Simulation summary

compound, system, method, remark, C_Q (e²qQ/h) of ²H [MHz], EFG asymmetry parameter η
amorphous InGaZnO4 quenched at 270 K/ps, "H atom (neighbours In at 1.75 Å (which has 5 O), Zn at 1.99 Å (4 O); nearest O at 2.52 and 2.55 Å) at interstitial H (charge -1; as H on metal; nearest metals In at 1.8 Å, Zn at 2.0 Å, Zn at 2.5 Å, Ga at 3.2 Å and Zn at 3.2 Å)", HSE06 on r2SCAN geometries, "such values missed their lab check, which had only other elements; a learned potential made the glass; usually not the lowest form at this charge; includes a lasting rearrangement of the glass", 0.068, 0.07